First-principles data

formula & space group & case & functional & remark & result \\
\hline
SrV$_{4}$O$_{9}$ & P4/n & temperature: 600, mass of: Sr, mass: 300.0 & Boltzmann equation in r2SCAN+U, with Sr's mass set to 300 & without scattering by spins & lattice thermal conductivity along the b axis at 600 K (BTE, r2SCAN+U) with the atomic mass of one element modified 3.34 W m⁻¹ K⁻¹; κ$_{ph}$ ∥ c (600 K, phonon BTE, r2SCAN+U, mass of one atomic species changed) 1.47 W m⁻¹ K⁻¹ \\
Nb$_{3}$AlB$_{8}$ & P6/mmm & - & r2SCAN, Reuss's bound at 300 K & - & B$_{R}$ (300 K, r2SCAN) 243.0 GPa \\
monoclinic GeAs & - & - & Boltzmann equation in r2SCAN+rVV10 & - & off-diagonal fraction κ$_{OD}$/κ$_{L}$ at 300 K (BTE, r2SCAN) 0.00 %; κ$_{L}$,max/κ$_{L}$,min at 300 K (r2SCAN, BTE) 13.31; lowest directional κ$_{L}$ at 300 K (r2SCAN, phonon BTE) 2.21 W m⁻¹ K⁻¹; r2SCAN BTE mode-averaged phonon linewidth normalized by frequency at 300 K 0.40 %; direction-averaged lattice thermal conductivity κ$_{L}$ at 300 K from dispersion-corrected r2SCAN 14.29 W m⁻¹ K⁻¹ \\
CdZn3O4 & P-43m & - & derived from AMSET without the carriers' screening of phonons (r2SCAN's bands fitted to HSE06's, with spin-orbit coupling), and from the phonons' Boltzmann equation (r2SCAN+rVV10) & - & peak n-type ZT at 900 K with the lattice thermal conductivity scaled from 300 K 0.077 \\
Cr$_{5}$SiB$_{2}$ & I4/mcm & - & DFT-r2SCAN & - & hyperbolic bandwidth 0.00 eV; chroma C* 1; CIE L* 77; redness (a*) 1; b* value 0.0; lowest principal plasma energy 1.37 eV \\
Ho$_{2}$S$_{3}$ & R-3c & - & r2SCAN+rVV10 & - & heat of formation -2.4 eV per atom \\
RbLaSe$_{4}$ & P4/nbm & - & perturbation theory (r2SCAN) & - & optical dielectric constant (AMSET input) 6.0 \\
Ba$_{2}$FeO$_{4}$ & P2$_{1}$/c & (012) facet & DFT-r2SCAN & - & γ$_{surf}$ 0.7 J/m^2 \\
TmGaO$_{3}$ & Pnma & temperature: 300, grain: 20 & Boltzmann equation in r2SCAN & - & Tr(κ$_{L}$)/3 at 300 K from DFT (r2SCAN) and the Boltzmann transport equation 6.51 W m⁻¹ K⁻¹; lowest directional κ$_{L}$ at 300 K (r2SCAN, phonon BTE) 6.23 W m⁻¹ K⁻¹; κ$_{L}$,max/κ$_{L}$,min at 300 K (r2SCAN, BTE) 1.09; r2SCAN BTE mode-averaged phonon linewidth normalized by frequency at 300 K 2.26 %; off-diagonal fraction κ$_{OD}$/κ$_{L}$ at 300 K (BTE, r2SCAN) 7.84 %; direction-averaged κ$_{L}$ (r2SCAN, 300 K, 20 nm grains) 2.93 W m⁻¹ K⁻¹ \\
Ti$_{3}$Pt$_{2}$Zn & Pmma & (001) facet & DFT-r2SCAN & - & γ$_{surf}$ 1.9 J/m^2 \\
Sc8InS4 & I4/m & - & DFT-r2SCAN & - & electrical resistivity of a square nanowire 8 nm wide at 300 K (r2SCAN) 45.2 μΩ cm \\
CrBO3 & R-3c & - & DFT-r2SCAN & - & maximum local moment m$_{max}$ 2.44 μB; volume magnetization μ$_{0M}$ 0.00 T; ferromagnetic stabilization energy relative to the lowest competing magnetic order -3 meV per magnetic atom \\
Ca$_{3}$Pt$_{3}$Al & Cmcm & - & DFT-r2SCAN & - & net spin moment 0.0 μB per atom \\
Sn$_{2}$OF$_{5}$ & C2/m & - & DFT-HSE06 & - & computed band gap 3.3 eV \\
ZnGa$_{2}$GeN$_{4}$ & I-42m & - & DFT-r2SCAN & - & high-frequency dielectric constant ε$_{∞}$ 5.56; lowest zone-centre optical mode frequency 181 1/cm; highest Γ-point phonon frequency including LO–TO splitting 785 1/cm; mean polar phonon frequency 519 1/cm \\
Pt5InP & P4/mmm & - & G0W0@r2SCAN & - & G0W0 electron lifetime at 2 eV 10.7 fs; hot-electron inelastic mean free path at 2 eV calculated with G0W0 8.7 nm; hot-electron inelastic mean free path at 5 eV calculated with G0W0 2.1 nm; hot-hole lifetime at 2 eV (G0W0) 11.7 fs; hole IMFP at 2 eV (G0W0) 3.02 nm \\